Computed values

MoSi2/AlGaAs2 (110) by r²SCAN => interfacial energy 1.86 J/m²
Ho on Cd2SeTe(001) by r²SCAN => interfacial energy -2.77 J/m²